DFT results

With r2SCAN meta-GGA, we obtain for heavily doped β-Ga₂O₃ (C2/m) in which Ti occupies 1.67% of the Ga positions (N_Ti = 6.3×10²⁰ cm⁻³) (neutral dopant in a periodic supercell, site coordinated by 6 O, undoped r2SCAN lattice parameters, without SOC) (remark: not checked against measurements; dopant states pin the Fermi level, so the carrier count is an estimate) a mean energy of the lowest majority-spin Ti d level in the conduction band above the valence band edge of 3.32 eV, a minimum energy of the lowest spin-majority Ti d level in the CB, measured from the valence band maximum of 3.32 eV, a majority-spin lowest Ti d band top in the conduction band, referenced to the valence band maximum of 3.33 eV, an occupancy of the lowest majority-spin Ti d resonance in the conduction band of 89 % and a Ti weight of the lowest majority-spin Ti d level in the conduction band of 88 %.